First-principles data

Calculations on Fe$_4$Pt$_5$Ni$_7$ (space group Cmm2, #35) with PBE (remark: doubtful: it includes the strain energy of another functional's geometry) yield an E$_{form}$ of -0.15 eV/atom. With PBEsol, we obtain for the (0 1 0) facet of strontium chloride (SrCl$_2$) (space group Pnnm, #58) (d$_{slab}$ = 13.3 Å) an E$_{surf}$ of 0.26 J m-2. Calculations on BaPSe$_3$ (space group P2$_1$/c, #14) with PBE yield an E$_{form}$ of -1.03 eV/atom. With PET-OMat-S (machine-learned potential), we obtain for W incorporated on the Mo sublattice ($\mathrm{W_{Mo}}$) (site 2 of 2) in VMoN$_2$ (space group P$\bar{3}$m1, #164) (sublattice concentration 1/8) a substitution energy E$_{sub}$ of 0.26 eV. When LiNbO3 (R3c) is measured, the electron affinity is 1.5 eV. With PBEsol, we obtain for a ferroelectric lithium niobate(11$\bar{2}$0) slab (d$_{slab}$ = 10.3 Å) an electron affinity (EA) of 3.86 eV. Calculations on a neutral missing Al atom ($\mathrm{v_{Al}}$) (site 2 of 2) in In$_2$GaAl$_2$P$_5$ (space group Cm, #8) (supercell size: 30 atoms) with PBEsol (remark: doubtful: the moment doesn't fit the electron count, so bands are partly filled on this k-mesh) yield a net magnetic moment of the simulation cell (spin only) of 1.375 μ_B and a maximum local spin moment of 0.179 μ_B. Calculations on a neutral missing Si atom ($\mathrm{v_{Si}}$) (site 1 of 2) in GeSi$_5$N$_8$ (space group I$\bar{4}$, #82) (supercell size: 28 atoms) with SCAN yield a net magnetic moment of the simulation cell (spin only) of 4 μ_B and a maximum local spin moment of 0.554 μ_B. Calculations on Pb2HfNbO6 (space group P4/mmm) with PBE (remark: doubtful) yield a density of states within about 0.4 eV of the Fermi energy of 0.298 states/eV per atom. Calculations on the (11-20) surface of MgSiN2 (space group R3m) (9.3 Å film) with PBE yield an average nearest-neighbour interatomic distance of 1.776 Å, a film thickness (nucleus to nucleus) of 8.390 Å and a separation of the closest pair of atoms of 1.635 Å. As measured, Pd (Fm-3m) has a shear modulus of 43 GPa (polycrystal), a Young's modulus of 117 GPa (cold worked), a C11 of 227.1 GPa (cubic, single crystal), a C12 of 176 GPa (fcc, 298 K), a C44 of 71.6 GPa (fcc) and a Poisson's ratio of 0.39 (fcc, 298 K, annealed). With PBE, we obtain for palladium (Pd) a G$_{VRH}$ of 44.30 GPa, an aggregate Young's modulus Y (VRH) of 122.4 GPa, an elastic tensor component C$_{11}$ of 204.7 GPa, an elastic tensor component C$_{12}$ of 156.1 GPa, an elastic tensor component C$_{44}$ of 66.12 GPa and a Hill-averaged Poisson ratio of 0.382. With LDA, we obtain for Ti$_2$TaNiPd$_2$Ge$_3$ (space group Amm2, #38) a density of states within about 0.4 eV of the Fermi energy of 0.619 states/eV per atom. Experimentally, undoped GeO2 (hexagonal, quartz type, P3121) has a band gap of 6.6 eV. With HSE06@PBE, we obtain for Bi substituting for Ge in α-quartz GeO2 (space group P3221) (16.7% Bi) a calculated largest gap near E$_F$ of 2.582 eV, a calculated E$_{LUMO}$ − E$_{HOMO}$ of 1.294 eV, a net magnetic moment of the simulation cell (spin only) of 1 μ_B and a maximum local spin moment of 0.188 μ_B. With r²SCAN, we obtain for the (101) surface of LaRu2P2 (space group I4/mmm) (3.8 Å film) (remark: doubtful: it includes the strain energy of another functional's geometry) an E$_{surf}$ of 1.66 J m-2. Calculations on PtNi$_6$ (space group C2/m, #12) with PET-OMat-S (machine-learned potential) yield a B$_0$ of 206 GPa. Calculations on a two-dimensional crystal of BiSbSe$_2$Te (space group C2/m, #12) (2 layers thick) with PBE+D3(BJ) yield an electron band mass of 0.10 m₀. Calculations on a film with its surfaces parallel to the (001) planes of PdAu (≈12-Å-thick layer, film plane {111} in the underlying cubic frame, outermost Pd exchanged for Pt) with WC yield a density of states within about 0.2 eV of the Fermi energy of 0.861 states/eV per atom. With PBE, we obtain for Ga incorporated on the Sn sublattice ($\mathrm{Ga_{Sn}}$) in PbSnSSe (space group R3m, #160) (sublattice concentration 1/7) a cell length a of 4.253 Å, a cell parameter along the c axis of 20.86 Å, an average nearest-neighbor distance at the 6-coordinate dopant site of 3.011 Å and a relative change in volume per atom of -2.730 %. Calculations on a two-dimensional crystal of WMoSe$_4$ (space group C2/m, #12) (1 monolayer) with r²SCAN (remark: doubtful: it includes the strain energy of another functional's geometry) yield an E$_{form}$ of -0.66 eV/atom. Calculations on Fe$_2$CoNi (space group Imm2, #44) with r²SCAN (remark: doubtful: it includes the strain energy of another functional's geometry) yield an E$_{form}$ of 0.05 eV/atom. Calculations on Cd3SSeTe (space group Imm2) with PBE yield a harmonic mean of the directional hole effective masses of 0.158 m₀, a G$_{VRH}$ of 15.16 GPa and an aggregate Young's modulus Y (VRH) of 40.82 GPa. Calculations on Si$_4$GeC$_3$ (space group P1, #1) with SevenNet-l3i5 (machine-learned potential) yield an average volume per atom of 13.8 Å^3/atom. Calculations on an AlGa$_3$As$_4$(0 1 0) slab (space group Cm, #8) (d$_{slab}$ = 4.0 Å) with PBEsol yield an ionization potential (IP) of 5.49 eV. Calculations on MoO3-II (space group P21/m) with rev-vdW-DF2 yield a mean interlayer spacing ⟨d⟩ of 7.065 Å. With HSE06@PBE, we obtain for the (110) surface of Si2N2O (space group Cmc21) (9.4 Å film) an electron affinity (EA) of 2.47 eV.